First-principles data

Crystal, Case, Method, Remark, ⁷¹Ga NMR quadrupolar coupling parameter C_Q [MHz], Electric-field-gradient (EFG) asymmetry η
amorphous InGaZnO4 cooled from the melt at 270 K/ps, "Ga atom (neighbours O at 1.85, 1.86, 1.86 and 1.93 Å; nearest metal In at 3.05 Å; 2.41 Å from the defect) at an O vacancy (charge +2; the missing O was bonded to 1 In and 2 Ga; nearest metals Ga at 2.1 Å, In at 2.2 Å, Ga at 2.4 Å, Zn at 3.0 Å and Ga at 3.0 Å)", DFT-r2SCAN, such values missed their lab check; a learned potential made the glass; includes a lasting rearrangement of the glass, 33.1, 0.17